hexagonal VMo₃Te₈ (P-6m2, No. 187) ((0001) in-plane biaxial strain of -1.5%) was studied in DFT (LDA), where its largest spin moment on one atom equals 0.753 μB.

Experimentally, MnLiPO4 (olivine, Pnma) has an ordered moment of 5.2 μB (for Mn, neutron diffraction). Within DFT-HSE06, rhombohedral MnLiPO₄ (R-3, No. 148) (remark: not the ground state) is found to have a largest spin moment on one atom of 4.578 μB.

Within DFT-PBE, tetragonal HgInNaGd (P4/nmm, No. 129) is found to have a largest spin moment on one atom of 6.984 μB.

Within DFT-r2SCAN, monoclinic AlCrBaO₄ (C2, No. 5) is found to have a largest spin moment on one atom of 2.850 μB.

cubic Rh₂Fe₃Ca₈ (Pm-3m, No. 221) was studied in DFT-PBE, where its largest spin moment on one atom equals 2.720 μB.

tetragonal Hg₂MnS₃ (I-4m2, No. 119) ((100) in-plane biaxial strain of +0.5%) was studied in DFT-PBE, where its largest spin moment on one atom equals 4.288 μB.

Measurements on MnSeO4 (α, NiSO4 type, Cmcm) find an ordered moment of 4.76 μB (for Mn, 5 K, neutron diffraction). Within MS2, MnSeO4 (Cmcm) (spins ferromagnetic) is found to have a largest spin moment on one atom of 4.499 μB.

Rb2MnF4 (I4/mmm) (+0.75% biaxial strain in the (001) plane) was studied in DFT (LDA), where its largest spin moment on one atom equals 4.779 μB.

ZnFeAlO4 (Imma) was studied in PBE+U, where its largest spin moment on one atom equals 4.300 μB.

cubic Ti₂LiTe₄ (Fd-3m, No. 227) was studied in TPSS, where its largest spin moment on one atom equals 0.479 μB.

rhombohedral CrAgSeTe (R3m, No. 160) ((0001) in-plane biaxial strain of +3%, no out-of-plane cell relaxation) was studied in MS2, where its largest spin moment on one atom equals 2.788 μB.

A sheet of VBr3 (+1% biaxial strain in its plane) was studied in DFT-HSE06, where its largest spin moment on one atom equals 1.911 μB.

cubic Zn₁₅Os₈Eu₆ (Fm-3m, No. 225) was studied in PBE+U, where its largest spin moment on one atom equals 6.710 μB.

Within PBE+U, cubic Cu₁₅Ag₈Eu₆ (Fm-3m, No. 225) is found to have a largest spin moment on one atom of 6.790 μB.

Within DFT-PBEsol, NiAs-type MnSe (P6₃/mmc, No. 194) ((0001) in-plane biaxial strain of +1%) is found to have a largest spin moment on one atom of 3.843 μB, an energy relative to the unstrained cell of 1.037 meV/atom and a mean in-plane stress, positive in tension of 0.958 GPa.

Within PBE+U, monoclinic FeCrBa₂O₅ (Cc, No. 9) is found to have a largest spin moment on one atom of 4.160 μB.